Calculated properties

[MS-B86bl] Bi2Pd [C2/m]: density of states N(E) averaged over approximately EF ± 0.4 eV = 0.407 states/eV per atom
[HSE06+D3(BJ)] trigonal Pt5Se6Te4 [P3m1, #156]: density of states N(E) averaged over approximately EF ± 0.4 eV = 0.239 states/eV per atom, GH = 51.73 GPa, Young's modulus (Voigt–Reuss–Hill average) = 129.8 GPa, second-order elastic constant C11 = 215.0 GPa, second-order elastic constant C12 = 72.69 GPa, second-order elastic constant C13 = 56.37 GPa
[HSE12] tetragonal Sc4AsS3 [I4/mmm, #139]: density of states N(E) averaged over approximately EF ± 0.4 eV = 0.353 states/eV per atom
[HSE] monoclinic MoWS6 [C2/m, #12]: density of states N(E) averaged over approximately EF ± 0.4 eV = 0.451 states/eV per atom, GH = 56.80 GPa, Young's modulus (Voigt–Reuss–Hill average) = 140.1 GPa, maximum zone-centre vibrational frequency of the computational cell = 487.2 1/cm, Poisson's ratio (Hill) = 0.233, polycrystalline longitudinal sound velocity = 5.622 km/s
[rVV10] In6S2Se2Te5 [C2/m]: density of states N(E) averaged over approximately EF ± 0.4 eV = 0.282 states/eV per atom
[HISS] tetragonal Sr5EuMg2Ag4 [I4/mmm, #139]: density of states N(E) averaged over approximately EF ± 0.4 eV = 0.686 states/eV per atom, DOS spin polarization near EF = 2.59 %, largest local spin magnetic moment μ_spin = 7.085 μ_B
[DFT-LDA] orthorhombic FeNiCo2Ge8 [Immm, #71]: density of states N(E) averaged over approximately EF ± 0.4 eV = 0.454 states/eV per atom
[HSE] monoclinic IrPt2Al2 [C2/m, #12]: density of states N(E) averaged over approximately EF ± 0.4 eV = 0.192 states/eV per atom
[vdW-DF-cx] tetragonal FeCu3 [P4/mmm, #123]: density of states N(E) averaged over approximately EF ± 0.4 eV = 1.010 states/eV per atom, largest local spin magnetic moment μ_spin = 2.753 μ_B
[revTPSS] monoclinic Y3SbAsSe [C2, #5]: density of states N(E) averaged over approximately EF ± 0.4 eV = 0.301 states/eV per atom
[DFT-LDA] orthorhombic Co2Al2GaSi [Imma, #74]: density of states N(E) averaged over approximately EF ± 0.4 eV = 0.510 states/eV per atom, largest local spin magnetic moment μ_spin = 0.000 μ_B
[GGA-PBEsol] orthorhombic FePtNi2 [F222, #22]: density of states N(E) averaged over approximately EF ± 0.4 eV = 1.061 states/eV per atom, DOS spin polarization near EF = -34.65 %, largest local spin magnetic moment μ_spin = 2.904 μ_B